CCoLa2Pd (P4/mmm), zinc atom occupying a palladium lattice site, 1 of 6 replaced
functional: DFT-PBEsol
density of states within about 0.4 eV of the Fermi energy: 0.569 states/eV per atom